Pt8YSr3 (R3m, no. 160); r2SCAN; reflectance (450 nm): 53 %; reflectance (550 nm): 60 %; reflectance (633 nm): 58 %; reflectance (650 nm): 58 %
SnCo3La2 (R-3m, no. 166); r2SCAN; reflectance (450 nm): 55 %; reflectance (550 nm): 52 %; reflectance (633 nm): 50 %; reflectance (650 nm): 50 %
GaAg5Y6 (Cmmm, no. 65); r2SCAN; reflectance (450 nm): 35 %; reflectance (550 nm): 44 %; reflectance (633 nm): 48 %; reflectance (650 nm): 49 %
Sn3MgBa4O12 (Im-3m, no. 229); r2SCAN; reflectance (450 nm): 8 %; reflectance (550 nm): 5 %; reflectance (633 nm): 4 %; reflectance (650 nm): 3 %
Ga4CaLi (P-6m2, no. 187); r2SCAN; reflectance (450 nm): 57 %; reflectance (550 nm): 56 %; reflectance (633 nm): 58 %; reflectance (650 nm): 57 %
SnSe3 (P21/m, no. 11); r²SCAN+rVV10; reflectance (450 nm): 49 %; reflectance (550 nm): 48 %; reflectance (633 nm): 46 %; reflectance (650 nm): 46 %
Sn2GaIn6 (C2/m, no. 12); r2SCAN; reflectance (450 nm): 87 %; reflectance (550 nm): 87 %; reflectance (633 nm): 87 %; reflectance (650 nm): 87 %
GaAuCa4 (C2/c, no. 15); r2SCAN; reflectance (450 nm): 56 %; reflectance (550 nm): 63 %; reflectance (633 nm): 68 %; reflectance (650 nm): 68 %
In3Pt2Ca (Pn-3m, no. 224); r2SCAN; reflectance (450 nm): 49 %; reflectance (550 nm): 68 %; reflectance (633 nm): 72 %; reflectance (650 nm): 73 %
Ni4YP2 (P42/mnm, no. 136); r2SCAN; reflectance (450 nm): 40 %; reflectance (550 nm): 47 %; reflectance (633 nm): 53 %; reflectance (650 nm): 54 %
ZrBaSe3 (C2221, no. 20); r²SCAN+rVV10; reflectance (450 nm): 33 %; reflectance (550 nm): 31 %; reflectance (633 nm): 28 %; reflectance (650 nm): 27 %
GaCo2Mg (P4/mmm, no. 123); r2SCAN; reflectance (450 nm): 52 %; reflectance (550 nm): 52 %; reflectance (633 nm): 52 %; reflectance (650 nm): 52 %